With HISS, we obtain for Al3GaP3Sb (Cm, monoclinic) (uniaxial strain ∥ [010]: -1%) (remark: without LO-TO splitting) a highest phonon wavenumber at q = 0 (without LO–TO splitting) of 439 cm-1.
With DFT-HSE06, we obtain for SnNi2O4 (Fd-3m, cubic) (remark: not the ground state; without LO-TO splitting) a highest phonon wavenumber at q = 0 (without LO–TO splitting) of 718 cm-1.
With DFT-r2SCAN, we obtain for VTa5 (Cmmm, orthorhombic) (ε_biax = +2.25% in the (010) plane) (remark: without LO-TO splitting) a highest phonon wavenumber at q = 0 (without LO–TO splitting) of 216 cm-1.
Calculations on PdPt2Co (P4/mmm, tetragonal) with PET-OMat-S (machine-learned potential) (remark: without LO-TO splitting) yield a highest phonon wavenumber at q = 0 (without LO–TO splitting) of 234 cm-1.
Calculations on Al2AsSb (I-42d, tetragonal) (ε_biax = +2.4% in the (001) plane) with DFT-r2SCAN (remark: without LO-TO splitting) yield a highest phonon wavenumber at q = 0 (without LO–TO splitting) of 353 cm-1.
With DFT-r2SCAN, we obtain for Au7Pd (Fm-3m, cubic) (remark: without LO-TO splitting) a highest phonon wavenumber at q = 0 (without LO–TO splitting) of 156 cm-1.
Calculations on PbSc (Cmcm, orthorhombic) with DFT-HSE06 (remark: without LO-TO splitting) yield a highest phonon wavenumber at q = 0 (without LO–TO splitting) of 208 cm-1.
Calculations on Cu5Nb (F-43m, cubic) with DFT-PBEsol (remark: without LO-TO splitting) yield a highest phonon wavenumber at q = 0 (without LO–TO splitting) of 399 cm-1.